Simulation summary

- Pt$_3$CuAl$_2$(110) surface in P4/mmm, d$_{slab}$ = 8.0 Å: TASK theoretical energy band gap 0.0 eV
- ScPd in Cmcm, (110) surface, 9.4 Å film: DFT-HSE06 electronic density of states near the Fermi level (within about 0.2 eV) 0.631 states/eV per atom
- SrPtAuSn$_2$(100) surface in P4/nmm, d$_{slab}$ = 7.0 Å: DFT-PBEsol (remark: doubtful: the cell's symmetry or starting geometry may have kept it from a lower structure) workfunction 3.9 eV
- SnGe in P6$_3$mc: DFT-r2SCAN theoretical energy band gap 0.0 eV
- Fe$_2$CoPt(100) surface in I-4m2, d$_{slab}$ = 3.6 Å: DFT-r2SCAN workfunction 4.2 eV
- HgZn4Te5 in I-4m2, Bi substituting for Te (site 1 of 3), 1 in 25: DFT-r2SCAN (remark: doubtful) total magnetization of the cell 0.286 μ_B, highest spin moment of any atom 0.046 μ_B
- Hf4ZrS9Se in P3m1: B1WC theoretical largest gap near E$_F$ 1.337 eV, theoretical gap between the highest occupied and lowest unoccupied levels 1.337 eV
- MgPt$_6$Sn in P4/mmm, neutral Pt monovacancy (next to 4 Mg and 8 Pt), 32-atom supercell: DFT-r2SCAN electronic density of states near the Fermi level (within about 0.4 eV) 0.608 states/eV per atom